DFT results

r2SCAN+D3(BJ) run on GeSSe [Pmm2], atomically thin sheet, 2-layer stack (remark: doubtful) finished: ionization energy = 4.43 eV
r²SCAN run on SnPd5 [R32] finished: near-Fermi-level density of states (DOS, window half-width ≈ 0.4 eV) = 0.676 states/eV per atom
HSE run on Ag2CaSr [P4/mmm] (remark: doubtful: it includes the strain energy of another functional's geometry) finished: formation enthalpy = -0.23 eV atom⁻¹
PET-MAD-S 1.6 (machine-learned potential) run on Cu2Ag7 [C2/m], neutral point defect V_Cu, Cu-rich case, periodic cell with 36 atoms finished: formation energy E_f = 0.48 eV
r²SCAN run on SrGeN2 [P21/c], neutral Ge vacancy, 32-atom cell finished: net spin magnetic moment per cell = 4 Bohr magnetons, highest spin magnetic moment among all atomic sites = 0.794 Bohr magnetons
HSE run on GaAuNi2, thin (100)-oriented layer, around 9 Å in thickness, indices relative to the ordered structure's axes, outermost Ni exchanged for Pt finished: computed energy band gap = 0.00 eV
GGA-PBEsol run on PdCrP, thin (10-10)-oriented layer, thickness ~11 Å, Mo replacing the outermost Cr atoms finished: net magnetization = 0.56 μB per atom
r2SCAN+SOC run on Ca4Sb2N [I4/mmm], (100) surface, 11.8 Å film (remark: doubtful: it includes the strain energy of another functional's geometry) finished: surface energy γ = 0.79 J/m^2
r²SCAN run on Hf3BSe3 [P21/m], (010) facet, slab thickness = 5.3 Å finished: mean NN distance = 2.405 Å, slab thickness between the outermost nuclei = 4.519 Å, minimum atomic pair distance r_min = 1.909 Å
MACE-MPA-0 (machine-learned potential) run on Al5Ga4Zn [P-1], point defect Ge_Ga (site 2 of 2), on 1 of 20 sublattice sites (remark: doubtful) finished: substitutional energy = 0.29 eV
r²SCAN run on Cu5Ni5Sc2 [Pmmm], point defect Ti_Sc (next to 10 Cu and 8 Ni), on 1 of 4 sublattice sites finished: near-Fermi-level density of states (DOS, window half-width ≈ 0.4 eV) = 0.784 states/eV per atom
GGA-PBEsol run on TaMnGe [P-62m], Zr substituting for Ta, 1 in 9 (remark: doubtful) finished: lattice parameter along the a axis = 6.457 Å, c lattice constant = 3.540 Å, average distance from the impurity site to the 11 nearest atoms = 2.808 Å, ΔV_atom/V_atom = 1.670 %
GGA-PBEsol run on Ir3Se2Te4 [C2/m], (110) facet, slab thickness = 7.7 Å finished: surface energy γ = 1.25 J/m^2
MACE-MPA-0 (machine-learned potential) run on L12-ordered Pt3Cr, point defect Zr_Cr, on 1 of 8 sublattice sites finished: substitutional energy = -2.66 eV
MS1 run on SrScP [P4/nmm], (100) surface, 4.2 Å film finished: near-Fermi-level density of states (DOS, window half-width ≈ 0.2 eV) = 1.033 states/eV per atom
r2SCAN+SOC run on Sn2Cu3Pd3 [Pmm2], neutral point defect V_Pd (site 2 of 2), 32-atom simulation cell finished: near-Fermi-level density of states (DOS, window half-width ≈ 0.4 eV) = 0.349 states/eV per atom